DFT results

Compound, System, Functional, Remark, Result
shorted MIM capacitor with a wurtzite Al0.67Sc0.33N(0001) dielectric and Mo(110) electrodes, "8 cation planes thick, ordered alloy with zigzag chains of the rarer cation, bcc Mo strained to fit the film, single domain, with Ga in place of all the outermost cations at its top interface, polarized away from the top interface", RPBE on r2SCAN+rVV10 geometries, the same calculation in HSE06 missed its lab check; an interface reacted, n-type Schottky barrier with polarisation pointing away from the interface 0.53 eV; n-type Schottky barrier with polarisation pointing towards the interface 1.33 eV; EF − EV at the interface that the polarisation points away from 2.57 eV; p-type Schottky barrier with polarisation pointing towards the interface 1.78 eV
a shorted capacitor of polar (Pca21) Hf0.5Zr0.5O2 (111) between Rh(111) electrodes, "6 cation planes thick, ordered alloy, fcc Rh strained to fit the film, abrupt single-domain model, polarization counted from cubic fluorite, with 1/2 O added for each outermost cation at its top interface, polarized away from the top interface", RPBE on r2SCAN+rVV10 geometries, the same calculation in HSE06 missed its lab check, n-type Schottky barrier with polarisation pointing away from the interface 2.37 eV; n-type Schottky barrier with polarisation pointing towards the interface 2.00 eV; EF − EV at the interface that the polarisation points away from 1.74 eV; p-type Schottky barrier with polarisation pointing towards the interface 2.11 eV
FE Hf0.5Zr0.5O2(111) (Pca2_1) between (111)-oriented platinum plates with no voltage across them, "6 cation planes thick, ordered alloy, fcc Pt strained to fit the film, abrupt single-domain model, polarization counted from cubic fluorite, with Al in place of all the outermost cations and 1/2 O removed for each outermost cation at its top interface, polarized away from the top interface", RPBE on r2SCAN+rVV10 geometries, the same calculation in HSE06 missed its lab check; an electrode reconstructed, n-type Schottky barrier with polarisation pointing away from the interface 2.16 eV; n-type Schottky barrier with polarisation pointing towards the interface 2.09 eV; EF − EV at the interface that the polarisation points away from 1.92 eV; p-type Schottky barrier with polarisation pointing towards the interface 1.99 eV
a shorted capacitor of tetragonal (P4mm) PbZr0.5Ti0.5O3 (001) between Al(001) electrodes, "16 cation planes thick, ending in (Zr,Ti)O2 below and PbO above, ordered alloy, fcc Al strained to fit the film, abrupt single-domain model, polarized away from the top interface", r2SCAN+rVV10, the same calculation in HSE06 missed its lab check, n-type Schottky barrier with polarisation pointing away from the interface 1.23 eV; n-type Schottky barrier with polarisation pointing towards the interface 0.67 eV; EF − EV at the interface that the polarisation points away from 1.58 eV; p-type Schottky barrier with polarisation pointing towards the interface 2.14 eV
tetragonal PbZr0.5Ti0.5O3(001) thin film (space group P4mm) with iridium (001) top and bottom electrodes shorted together, "17 cation planes, (Zr,Ti)O2 outer planes, ordered alloy, electrodes of fcc Ir strained to the film lattice, abrupt interfaces and one polar domain", r2SCAN+rVV10, "the same calculation in HSE06 missed its lab check; carriers spilled into the film in r2SCAN+rVV10, so barriers and fields reflect a pinned band edge, not the interface", n-type Schottky barrier with polarisation pointing away from the interface 1.17 eV; n-type Schottky barrier with polarisation pointing towards the interface -0.09 eV; EF − EV at the interface that the polarisation points away from 1.65 eV; p-type Schottky barrier with polarisation pointing towards the interface 2.91 eV
MFM capacitor of tetragonal (P4mm) KNbO3 (001) with its Ru-terminated RuAl(001) top and bottom electrodes shorted, "thickness 16 cation planes, NbO2 at the lower interface and KO at the upper, CsCl-type RuAl electrodes at the film's in-plane lattice constant, abrupt interfaces, one domain, P↓ pointing away from the top interface", LDA on r2SCAN+rVV10 geometries, "the same calculation in HSE06 missed its lab check; the electrode is strained by up to 5.8%; sensitive to the k-mesh; carriers spilled into the film in r2SCAN+rVV10, so barriers and fields reflect a pinned band edge, not the interface", n-type Schottky barrier with polarisation pointing away from the interface 0.05 eV; n-type Schottky barrier with polarisation pointing towards the interface -0.40 eV; EF − EV at the interface that the polarisation points away from 1.47 eV; p-type Schottky barrier with polarisation pointing towards the interface 1.93 eV
ferroelectric o-phase (Pca21) Hf0.5Zr0.5O2 (111) layer between two grounded Ru (0001) contacts, "6 cation monolayers, chemically ordered alloy, epitaxially strained hcp Ru, ideal abrupt monodomain, nonpolar reference cubic fluorite, Nb substituted for the electrode metal in the plane next to the film at the top interface, P pointing toward the bottom, away from the top interface", PBEsol with a finer k-mesh on r2SCAN+rVV10 geometries, the same calculation in HSE06 missed its lab check, n-type Schottky barrier with polarisation pointing away from the interface 0.79 eV; n-type Schottky barrier with polarisation pointing towards the interface 1.72 eV; EF − EV at the interface that the polarisation points away from 3.24 eV; p-type Schottky barrier with polarisation pointing towards the interface 2.31 eV
a shorted capacitor of tetragonal (P4mm) BaTiO3 (001) between SrO-ended SrIrO3(001) electrodes, "17 cation planes thick, ending in TiO2, cubic perovskite SrIrO3 strained to fit the film, abrupt single-domain model", self-consistent HSE06 on r2SCAN+rVV10 geometries, the same calculation in HSE06 missed its lab check; a hybrid is unreliable in the metal, n-type Schottky barrier with polarisation pointing away from the interface 1.99 eV; n-type Schottky barrier with polarisation pointing towards the interface 1.34 eV; EF − EV at the interface that the polarisation points away from 1.33 eV; p-type Schottky barrier with polarisation pointing towards the interface 1.98 eV
"shorted FeCAP made of (001)-oriented Pca21 Hf0.5Zr0.5O2 and (111)-oriented, titanium-terminated TiN electrodes", "8 cation planes thick, ordered alloy, rock-salt TiN strained to fit the film, abrupt single-domain model, polarization counted from cubic fluorite, with La in place of all the outermost cations and 1/2 O removed for each outermost cation at its top interface, polarized away from the top interface", LDA on r2SCAN+rVV10 geometries, the same calculation in HSE06 missed its lab check; the film became distorted at an interface, n-type Schottky barrier with polarisation pointing away from the interface 1.54 eV; n-type Schottky barrier with polarisation pointing towards the interface 0.23 eV; EF − EV at the interface that the polarisation points away from 2.43 eV; p-type Schottky barrier with polarisation pointing towards the interface 3.74 eV
"shorted FeCAP made of (001)-oriented Pca21 Hf0.5Zr0.5O2 and (100)-oriented, oxygen-terminated IrO2 electrodes", "8 cation planes thick, ordered alloy, rutile IrO2 strained to fit the film, abrupt single-domain model, polarization counted from cubic fluorite, with 1 O added for each outermost cation at its top interface, polarized toward the top interface", PBEsol on r2SCAN+rVV10 geometries, "the same calculation in HSE06 missed its lab check; carriers spilled into the film in r2SCAN+rVV10, so barriers and fields reflect a pinned band edge, not the interface", n-type Schottky barrier with polarisation pointing away from the interface 3.20 eV; n-type Schottky barrier with polarisation pointing towards the interface 4.50 eV; EF − EV at the interface that the polarisation points away from 0.89 eV; p-type Schottky barrier with polarisation pointing towards the interface -0.41 eV
ferroelectric o-phase (Pca21) Hf0.5Zr0.5O2 (001) layer between two grounded W (110) contacts, "film 8 cation planes thick, ordered alloying, bcc W at the film's in-plane lattice constant, sharp monodomain, cubic fluorite reference for P, Mo monolayer substituting the top electrode's film-side first plane, polarization pointing from the bottom interface toward the top", TASK on r2SCAN+rVV10 geometries, the same calculation in HSE06 missed its lab check, n-type Schottky barrier with polarisation pointing away from the interface 1.83 eV; n-type Schottky barrier with polarisation pointing towards the interface 1.92 eV; EF − EV at the interface that the polarisation points away from 3.53 eV; p-type Schottky barrier with polarisation pointing towards the interface 3.43 eV
short-circuited TiN(111)/Al0.67Sc0.33N(0001)/TiN(111) capacitor with a wurtzite film and Ti-terminated electrodes, "thickness 8 cation planes, minority-cation zigzag chains, B1 TiN at the film's in-plane lattice, abrupt single-domain model, top electrode's interfacial metal atoms all swapped for Ta, P pointing up, toward the top interface", r2SCAN+rVV10, the same calculation in HSE06 missed its lab check; the electrode is strained by up to 5.6%, n-type Schottky barrier with polarisation pointing away from the interface 0.68 eV; n-type Schottky barrier with polarisation pointing towards the interface 1.56 eV; EF − EV at the interface that the polarisation points away from 2.69 eV; p-type Schottky barrier with polarisation pointing towards the interface 1.81 eV
a shorted capacitor of polar (Pca21) Hf0.5Zr0.5O2 (001) between Pd(111) electrodes, "8 cation planes thick, ordered alloy, fcc Pd strained to fit the film, abrupt single-domain model, polarization counted from cubic fluorite", PBEsol in Quantum ESPRESSO on r2SCAN+rVV10 geometries, the same calculation in HSE06 missed its lab check; the electrode is strained by up to 5.4%, n-type Schottky barrier with polarisation pointing away from the interface 2.07 eV; n-type Schottky barrier with polarisation pointing towards the interface 2.71 eV; EF − EV at the interface that the polarisation points away from 1.98 eV; p-type Schottky barrier with polarisation pointing towards the interface 1.34 eV
ferroelectric o-phase (Pca21) ZrO2 (001) layer between two grounded Mo (110) contacts, "8 cation planes thick, bcc Mo strained to fit the film, abrupt single-domain model, polarization counted from cubic fluorite, with 1/2 O added and 1/2 H added for each outermost cation at its top interface, polarized toward the top interface", TASK on r2SCAN+rVV10 geometries, the same calculation in HSE06 missed its lab check, n-type Schottky barrier with polarisation pointing away from the interface 1.70 eV; n-type Schottky barrier with polarisation pointing towards the interface 1.61 eV; EF − EV at the interface that the polarisation points away from 3.42 eV; p-type Schottky barrier with polarisation pointing towards the interface 3.50 eV
a shorted capacitor of polar (Pca21) Hf0.5Zr0.5O2 (001) between O-ended RuO2(100) electrodes, "8 cation planes thick, ordered alloy, rutile RuO2 strained to fit the film, abrupt single-domain model, polarization counted from cubic fluorite, with 1/2 N added for each outermost cation at its top interface, polarized toward the top interface", PBEsol on r2SCAN+rVV10 geometries, the same calculation in HSE06 missed its lab check; sensitive to spin, n-type Schottky barrier with polarisation pointing away from the interface 3.21 eV; n-type Schottky barrier with polarisation pointing towards the interface 2.91 eV; EF − EV at the interface that the polarisation points away from 0.89 eV; p-type Schottky barrier with polarisation pointing towards the interface 1.19 eV
"shorted FeCAP made of (001)-oriented Pca21 HfO2 and (111)-oriented, titanium-terminated TiN electrodes", "8 cation planes thick, rock-salt TiN strained to fit the film, abrupt single-domain model, polarization counted from cubic fluorite, with 1 O removed for each outermost cation at its top interface, polarized toward the top interface", spin-polarized r2SCAN+rVV10 on geometries relaxed without spin, the same calculation in HSE06 missed its lab check; electrons in the film probably pin an interface's barrier, n-type Schottky barrier with polarisation pointing away from the interface 1.00 eV; n-type Schottky barrier with polarisation pointing towards the interface 0.27 eV; EF − EV at the interface that the polarisation points away from 3.93 eV; p-type Schottky barrier with polarisation pointing towards the interface 4.65 eV
short-circuited capacitor of tetragonal P42/nmc Hf0.5Zr0.5O2(100) with Ta-terminated TaN(111) electrodes, "8 cation planes thick, ordered alloy, clamped to the polar phase's lattice, pseudocubic indices, fourfold axis in the plane along the polar phase's long axis, rock-salt TaN strained to fit the film, abrupt single-domain model", RPBE on r2SCAN+rVV10 geometries, "the same calculation in HSE06 missed its lab check; some inner layers became distorted; an electrode reconstructed; rough, as the potential in the film isn't linear", n-type Schottky barrier height ΦBn (mean of the two interfaces) 0.40 eV; average p-type Schottky barrier height of the two interfaces 3.82 eV
shorted MIM capacitor with a wurtzite Al0.86B0.14N(0001) dielectric and Ta(111) electrodes, "d = 8 cation planes, chain-ordered alloy (zigzag chains of the minority cation), bcc Ta with in-plane lattice fixed to the film's, single domain", PBEsol on r2SCAN+rVV10 geometries, the same calculation in HSE06 missed its lab check; an electrode reconstructed; an interface reacted, n-type Schottky barrier with polarisation pointing away from the interface 1.92 eV; n-type Schottky barrier with polarisation pointing towards the interface 1.57 eV; EF − EV at the interface that the polarisation points away from 2.48 eV; p-type Schottky barrier with polarisation pointing towards the interface 2.83 eV
short-circuited RhAl(001)/Ga0.67Sc0.33N(0001)/RhAl(001) capacitor with a wurtzite film and Rh-terminated electrodes, "film thickness: 8 cation planes, alloy order: zigzag minority-cation chains, electrodes: CsCl-type RhAl strained to the film, interfaces: abrupt, single domain", r2SCAN+rVV10, the same calculation in HSE06 missed its lab check, n-type Schottky barrier with polarisation pointing away from the interface 2.25 eV; n-type Schottky barrier with polarisation pointing towards the interface 1.75 eV; EF − EV at the interface that the polarisation points away from 1.22 eV; p-type Schottky barrier with polarisation pointing towards the interface 1.71 eV
shorted capacitor of tetragonal (P4mm) PbTiO3 (001) between Ru(0001) electrodes, "11 cation planes thick, ending in TiO2, hcp Ru strained to fit the film, abrupt single-domain model", RPBE on r2SCAN+rVV10 geometries, "the same calculation in HSE06 missed its lab check; a band edge is near the Fermi level in r2SCAN+rVV10, so carriers may spill into the film; electrons in the film probably pin an interface's barrier", n-type Schottky barrier with polarisation pointing away from the interface 0.18 eV; n-type Schottky barrier with polarisation pointing towards the interface 0.03 eV; EF − EV at the interface that the polarisation points away from 1.59 eV; p-type Schottky barrier with polarisation pointing towards the interface 1.74 eV
a shorted capacitor of wurtzite Al0.67Sc0.33N (0001) between Pt(111) electrodes, "8 cation planes thick, ordered alloy with zigzag chains of the rarer cation, fcc Pt strained to fit the film, abrupt single-domain model, with Mo in place of the metal of the electrode's first plane at its top interface, polarized toward the top interface", PBEsol with a finer k-mesh on r2SCAN+rVV10 geometries, the same calculation in HSE06 missed its lab check; an electrode reconstructed, n-type Schottky barrier with polarisation pointing away from the interface 1.49 eV; n-type Schottky barrier with polarisation pointing towards the interface 1.21 eV; EF − EV at the interface that the polarisation points away from 1.26 eV; p-type Schottky barrier with polarisation pointing towards the interface 1.54 eV
polar o-phase (Pca21) Hf0.5Zr0.5O2(001) with RuAl(110) top and bottom contacts shorted together, "8 cation layers, ordered alloy, CsCl-structure RuAl lattice-matched to the film, abrupt monodomain, P measured from cubic fluorite, top interface with an extra 1/2 N per outermost cation, polarization directed toward the top interface", TASK on r2SCAN+rVV10 geometries, the same calculation in HSE06 missed its lab check, n-type Schottky barrier with polarisation pointing away from the interface 1.95 eV; n-type Schottky barrier with polarisation pointing towards the interface 1.70 eV; EF − EV at the interface that the polarisation points away from 3.40 eV; p-type Schottky barrier with polarisation pointing towards the interface 3.65 eV
MFM capacitor of tetragonal (P4mm) BaTiO3 (001) with its Rh-terminated RhAl(001) top and bottom electrodes shorted, "17 cation-containing layers, BaO facing the electrodes, RhAl of CsCl type strained into registry with the film, atomically abrupt, monodomain", PBEsol in Quantum ESPRESSO on r2SCAN+rVV10 geometries, the same calculation in HSE06 missed its lab check; the electrode is strained by up to 5.7%, n-type Schottky barrier with polarisation pointing away from the interface 0.31 eV; n-type Schottky barrier with polarisation pointing towards the interface 0.43 eV; EF − EV at the interface that the polarisation points away from 1.52 eV; p-type Schottky barrier with polarisation pointing towards the interface 1.39 eV
a shorted capacitor of polar (Pca21) ZrO2 (001) between W(110) electrodes, "8 cation planes thick, bcc W strained to fit the film, abrupt single-domain model, polarization counted from cubic fluorite, with 1/2 O removed and 1/2 F added for each outermost cation at its top interface, polarized toward the top interface", TASK on r2SCAN+rVV10 geometries, the same calculation in HSE06 missed its lab check, n-type Schottky barrier with polarisation pointing away from the interface 1.88 eV; n-type Schottky barrier with polarisation pointing towards the interface 1.86 eV; EF − EV at the interface that the polarisation points away from 3.24 eV; p-type Schottky barrier with polarisation pointing towards the interface 3.26 eV